DFT results

According to r²SCAN, S on O's site next to a vacancy of O in beta-Ga2O3 (C2/m) (on the O site with 3 Ga neighbours at a mean 1.91 Å and the O site with 3 Ga neighbours at a mean 1.87 Å, net spin 1 μB at charge +1 and 0 μB at charge 0, in a metastable form at charge +1) (remark: one charge is never the lowest (negative U); the host also self-traps holes; from an extrapolated curve; such barriers missed their lab check, and real ones can be far lower) has a classical capture barrier from the configuration-coordinate curves (hole capture at charge 0) of 0.01 eV.
According to HSE, a copper-on-zirconium substitution in baddeleyite (zirconia) (net spin 0 μB at charge -1 and 1 μB at charge -2) (remark: the spin is unsure; the host also self-traps holes; such barriers missed their lab check, and real ones can be far lower) has a classical capture barrier from the configuration-coordinate curves (hole capture at charge -2) of 0.03 eV and a Marcus capture barrier (hole capture at charge -2) of 0.02 eV.
At the HSE level, an antimony-on-nitrogen substitution in wurtzite aluminum nitride (net spin 0 μB at charge 0 and 1 μB at charge -1) (remark: from an extrapolated curve; such barriers missed their lab check, and real ones can be far lower) shows a classical capture barrier from the configuration-coordinate curves (electron capture at charge 0) of 0.29 eV and a Marcus capture barrier (electron capture at charge 0) of 0.29 eV.
At the DD-r2SCAN level, C on Si's site next to Ge on Si's site in α-quartz SiO2 (P3221) (net spin 1 μB at charge -1 and 0 μB at charge -2) (remark: one charge is never the lowest (negative U); the same atoms are lower as another defect; such barriers missed their lab check, and real ones can be far lower) shows a classical capture barrier from the configuration-coordinate curves (electron capture at charge -1) of 0.01 eV and a Marcus capture barrier (electron capture at charge -1) of 0.01 eV.
At the HSE level, a magnesium-on-aluminum substitution in rhombohedral lanthanum aluminate (#167) (net spin 1 μB at charge 0 and 0 μB at charge -1) (remark: from an extrapolated curve; such barriers missed their lab check, and real ones can be far lower) shows a classical capture barrier from the configuration-coordinate curves (hole capture at charge -1) of 0.09 eV and a Marcus capture barrier (hole capture at charge -1) of 0.13 eV.
At the DD-r2SCAN level, Al on Zr's site in HfZrO4 (Pc) (net spin 1 μB at charge 0 and 0 μB at charge -1) (remark: the same atoms are lower as another defect; such barriers missed their lab check, and real ones can be far lower) shows a classical capture barrier from the configuration-coordinate curves (electron capture at charge 0) of 2.09 eV and a Marcus capture barrier (electron capture at charge 0) of 1.99 eV.
According to DD-r2SCAN, a pair made of a tin-on-gallium substitution and a zinc antisite on the gallium site in IGZO (#10) (with its cations ordered, net spin 1 μB at charge +1 and 0 μB at charge 0) (remark: such barriers missed their lab check, and real ones can be far lower) has a classical capture barrier from the configuration-coordinate curves (electron capture at charge +1) of 0.73 eV.
According to r²SCAN, a tantalum interstitial defect in β-silicon nitride (net spin 3 μB at charge +2 and 2 μB at charge +1) (remark: from an extrapolated curve; such barriers missed their lab check, and real ones can be far lower) has a classical capture barrier from the configuration-coordinate curves (electron capture at charge +2) of 1.73 eV.
At the r²SCAN level, a pair made of a tungsten-on-hafnium substitution and a hydrogen interstitial defect in monoclinic hafnium oxide (#14) (net spin 2 μB at charge +1 and 1 μB at charge 0, in a metastable form at charge +1) (remark: the spin is unsure; a lower electronic state was found; the carrier changes its orbital on the way; one vibration describes it poorly; the host also self-traps holes; such barriers missed their lab check, and real ones can be far lower) shows a classical capture barrier from the configuration-coordinate curves (hole capture at charge 0) of 0.00 eV.
According to HSE, a pair made of an iron-on-gallium substitution and a missing nitrogen atom in hexagonal gallium nitride (net spin 4 μB at charge 0 and 3 μB at charge -1) (remark: a real capture probably passes through an excited state; such barriers missed their lab check, and real ones can be far lower) has a classical capture barrier from the configuration-coordinate curves (electron capture at charge 0) of 0.03 eV, a Marcus capture barrier (electron capture at charge 0) of 0.03 eV, a classical capture barrier from the configuration-coordinate curves (hole capture at charge -1) of 1.25 eV and a Marcus capture barrier (hole capture at charge -1) of 0.92 eV.
At the DD-r2SCAN level, Pd on Ti's site in tetragonal SrTiO3 (I4/mcm) (net spin 1 μB at charge -1 and 2 μB at charge -2) (remark: depends on the cell's size; may include a distortion of the host itself; from an extrapolated curve; such barriers missed their lab check, and real ones can be far lower) shows a classical capture barrier from the configuration-coordinate curves (electron capture at charge -1) of 0.01 eV and a classical capture barrier from the configuration-coordinate curves (hole capture at charge -2) of 0.38 eV.
According to DD-r2SCAN, a pair made of a gold substitutional and a sulfur substitutional in diamond cubic silicon (#227) (net spin 2 μB at charge +1 and 1 μB at charge 0) (remark: the spin is unsure; from an extrapolated curve; such barriers missed their lab check, and real ones can be far lower) has a classical capture barrier from the configuration-coordinate curves (electron capture at charge +1) of 0.45 eV and a classical capture barrier from the configuration-coordinate curves (hole capture at charge 0) of 0.21 eV.
At the HISS level, a pair made of a titanium-on-indium substitution and a missing indium atom in bixbyite indium oxide (#206) (on the In site with 6 O neighbours at a mean 2.18 Å and the In site with 6 O neighbours at a mean 2.19 Å, net spin 2 μB at charge +2 and 1 μB at charge +1) (remark: the same atoms are lower as another defect; such barriers missed their lab check, and real ones can be far lower) shows a classical capture barrier from the configuration-coordinate curves (electron capture at charge +2) of 0.29 eV and a Marcus capture barrier (electron capture at charge +2) of 0.31 eV.
According to HSE, an iron-on-germanium substitution in rutile germanium dioxide (net spin 4 μB at charge 0 and 5 μB at charge -1, in a metastable form at charge 0) (remark: from an extrapolated curve; such barriers missed their lab check, and real ones can be far lower) has a classical capture barrier from the configuration-coordinate curves (hole capture at charge -1) of 0.00 eV.
According to HISS, B on C's site in 3C-SiC (F-43m) (net spin 1 μB at charge 0 and 0 μB at charge -1) (remark: from an extrapolated curve; such barriers missed their lab check, and real ones can be far lower) has a classical capture barrier from the configuration-coordinate curves (hole capture at charge -1) of 0.14 eV.
According to HISS, a pair made of an aluminum substitutional and a sulfur substitutional in alpha-germanium (net spin 0 μB at charge +1 and 1 μB at charge 0) (remark: from an extrapolated curve; such barriers missed their lab check, and real ones can be far lower) has a classical capture barrier from the configuration-coordinate curves (electron capture at charge +1) of 0.38 eV.
At the DD-r2SCAN level, an aluminum-on-titanium substitution in anatase titanium dioxide (net spin 1 μB at charge 0 and 0 μB at charge -1) (remark: the same atoms are lower as another defect; such barriers missed their lab check, and real ones can be far lower) shows a classical capture barrier from the configuration-coordinate curves (electron capture at charge 0) of 0.34 eV.
At the r²SCAN level, an indium antisite on the phosphorus site in zincblende indium phosphide (net spin 0 μB at charge +4 and 1 μB at charge +3) (remark: one charge is never the lowest (negative U); the carrier changes its orbital on the way; one vibration describes it poorly; one charge would lose its carrier to a band; from an extrapolated curve; such barriers missed their lab check, and real ones can be far lower) shows a classical capture barrier from the configuration-coordinate curves (electron capture at charge +4) of 0.25 eV, a Marcus capture barrier (electron capture at charge +4) of 0.12 eV and a Marcus capture barrier (hole capture at charge +3) of 0.17 eV.
At the DD-r2SCAN level, Cr on Ga's site in CuAu-I ordered InGaAs2 (P-4m2) (net spin 3 μB at charge 0 and 4 μB at charge -1) (remark: from an extrapolated curve; such barriers missed their lab check, and real ones can be far lower) shows a classical capture barrier from the configuration-coordinate curves (hole capture at charge -1) of 0.28 eV.
At the r²SCAN level, an arsenic-on-zinc substitution in wurtzite zinc oxide (net spin 1 μB at charge +2 and 0 μB at charge +1) (remark: one charge is never the lowest (negative U); one vibration describes it poorly; such barriers missed their lab check, and real ones can be far lower) shows a classical capture barrier from the configuration-coordinate curves (hole capture at charge +1) of 0.23 eV.
According to r²SCAN, a nitrogen-on-oxygen substitution in cubic scandium oxide (#206) (net spin 1 μB at charge +4 and 2 μB at charge +3, in a metastable form at charge +3) (remark: it has rearranged away from the named sites; one charge is never the lowest (negative U); a lower electronic state was found; from an extrapolated curve; such barriers missed their lab check, and real ones can be far lower) has a classical capture barrier from the configuration-coordinate curves (electron capture at charge +4) of 0.19 eV.
At the HSE level, a selenium substitutional in diamond (carbon) (net spin 0 μB at charge +2 and 1 μB at charge +1) (remark: the carrier changes its orbital on the way; from an extrapolated curve; such barriers missed their lab check, and real ones can be far lower) shows a classical capture barrier from the configuration-coordinate curves (electron capture at charge +2) of 1.88 eV.
At the DD-r2SCAN level, a pair made of a silicon-on-arsenic substitution and a missing arsenic atom in ZB gallium arsenide (net spin 0 μB at charge +2 and 1 μB at charge +1) (remark: one charge is never the lowest (negative U); such barriers missed their lab check, and real ones can be far lower) shows a classical capture barrier from the configuration-coordinate curves (hole capture at charge +1) of 0.01 eV and a Marcus capture barrier (hole capture at charge +1) of 0.00 eV.
According to r²SCAN, Ca on Sn's site in rutile SnO2 (P42/mnm) (net spin 2 μB at charge 0 and 1 μB at charge -1) (remark: the spin is unsure; a lower electronic state was found; such barriers missed their lab check, and real ones can be far lower) has a classical capture barrier from the configuration-coordinate curves (electron capture at charge 0) of 1.03 eV, a Marcus capture barrier (electron capture at charge 0) of 1.37 eV, a classical capture barrier from the configuration-coordinate curves (hole capture at charge -1) of 0.06 eV and a Marcus capture barrier (hole capture at charge -1) of 0.06 eV.
According to HISS, a carbon-on-oxygen substitution in hexagonal lanthanum oxide (net spin 1 μB at charge +1 and 2 μB at charge 0, in a metastable form at charge +1) (remark: one charge is never the lowest (negative U); a lower electronic state was found; from an extrapolated curve; such barriers missed their lab check, and real ones can be far lower) has a classical capture barrier from the configuration-coordinate curves (electron capture at charge +1) of 2.40 eV.
At the r²SCAN level, a boron antisite on the nitrogen site in h-boron nitride (#194) (net spin 1 μB at charge -1 and 0 μB at charge -2) (remark: one vibration describes it poorly; such barriers missed their lab check, and real ones can be far lower) shows a classical capture barrier from the configuration-coordinate curves (electron capture at charge -1) of 0.02 eV and a Marcus capture barrier (electron capture at charge -1) of 0.02 eV.
According to HSE, a pair made of a carbon-on-silicon substitution and a hydrogen interstitial defect in zincblende Si0.5Ge0.5 (an ordered alloy, net spin 1 μB at charge 0 and 0 μB at charge -1, in a metastable form at charge -1) (remark: the same atoms are lower as another defect; such barriers missed their lab check, and real ones can be far lower) has a classical capture barrier from the configuration-coordinate curves (electron capture at charge 0) of 0.00 eV, a Marcus capture barrier (electron capture at charge 0) of 0.00 eV and a Marcus capture barrier (hole capture at charge -1) of 0.69 eV.
At the HISS level, a lanthanum-on-aluminum substitution in corundum (alumina) (net spin 1 μB at charge +1 and 0 μB at charge 0) (remark: the carrier changes its orbital on the way; from an extrapolated curve; such barriers missed their lab check, and real ones can be far lower) shows a classical capture barrier from the configuration-coordinate curves (hole capture at charge 0) of 0.01 eV.
At the HSE level, a tin-on-magnesium substitution in B1 magnesium oxide (net spin 0 μB at charge +2 and 1 μB at charge +1) (remark: one charge is never the lowest (negative U); from an extrapolated curve; such barriers missed their lab check, and real ones can be far lower) shows a classical capture barrier from the configuration-coordinate curves (electron capture at charge +2) of 0.03 eV, a Marcus capture barrier (electron capture at charge +2) of 0.02 eV and a Marcus capture barrier (hole capture at charge +1) of 1.48 eV.